monoclinic PaY2Li2S6 in C2/m, monoclinic was studied in r2SCAN meta-GGA, where its electron mass (at 8° from c) equals 0.72 m_e, its electron mass (along b) equals 0.89 m_e and its electron mass (at 8° from the normal to the bc plane) equals 0.99 m_e.

Within r2SCAN meta-GGA, monoclinic InBeRbF4 in P21/m, monoclinic is found to have an electron mass (along b) of 0.53 m_e, an electron mass (along a) of 0.88 m_e and an electron mass (normal to the ab plane) of 8.4 m_e.

bridgmanite (MgSiO3) was studied in r2SCAN meta-GGA, where its electron mass (along a) equals 0.45 m_e, its electron mass (along b) equals 0.45 m_e and its electron mass (along c) equals 0.47 m_e.

Within r2SCAN+rVV10, monoclinic PuAg2Br6 in P21/c, monoclinic is found to have an electron mass (along b) of 3.8 m_e and an electron mass (at 15° from a) of 38 m_e.

orthorhombic VTi2O4 in Fdd2, orthorhombic was studied in r2SCAN+U, where its electron mass (along c) equals 1.1 m_e, its electron mass (along a) equals 2.9 m_e and its electron mass (along b) equals 4.4 m_e.

C4H16In2N2Sb2Se7 in C2/c was studied in r2SCAN+rVV10, where its electron mass (at 2° from c) equals 0.54 m_e, its electron mass (along b) equals 1.4 m_e and its electron mass (at 2° from the normal to the bc plane) equals 9.2 m_e.

Within r2SCAN+rVV10, orthorhombic K4FrI5 in Immm, orthorhombic is found to have an electron mass (along a) of 0.34 m_e, an electron mass (along b) of 0.35 m_e and an electron mass (along c) of 0.37 m_e.

Within r2SCAN+rVV10, rhombohedral NbNa2I6 in R-3, rhombohedral is found to have an electron mass (in the ab plane) of 1.6 m_e and an electron mass (along c) of 2.2 m_e.

K3In2As3 in Cmce was studied in r2SCAN+rVV10, where its electron mass (along a) equals 0.16 m_e, its electron mass (along b) equals 0.16 m_e and its electron mass (along c) equals 0.18 m_e.

ZrGeF6 in Cmme was studied in r2SCAN+rVV10, where its electron mass (along b) equals 4.4 m_e, its electron mass (along a) equals 7.0 m_e and its electron mass (along c) equals 14 m_e.

Within r2SCAN+rVV10, triclinic C5H9N2NaO6 in P-1, triclinic is found to have an electron mass (at 27° from the normal to the ac plane) of 5.0 m_e, an electron mass (at 13° from [1−1−1]) of 6.7 m_e and an electron mass (at 17° from a) of 19 m_e.

monoclinic UCrSe4 in P2/m, monoclinic was studied in r2SCAN+rVV10, where its electron mass (along b) equals 2.2 m_e and its electron mass (along a) equals 5.9 m_e.

tetragonal TiZnNa2O4 in I-4, tetragonal was studied in r2SCAN meta-GGA, where its electron mass (in the ab plane) equals 0.67 m_e and its electron mass (along c) equals 0.66 m_e.

Within r2SCAN+U+rVV10, MoF4 in P1 is found to have an electron mass (along b) of 3.6 m_e.

Within r2SCAN+rVV10, Mg5Te4S in P3m1 is found to have an electron mass (in the ab plane) of 0.33 m_e and an electron mass (along c) of 6.9 m_e.

Within r2SCAN+rVV10, monoclinic ZrPm2Cs2Se6 in C2/m, monoclinic is found to have an electron mass (along b) of 0.38 m_e, an electron mass (at 19° from the normal to the bc plane) of 0.86 m_e and an electron mass (at 19° from c) of 1.9 m_e.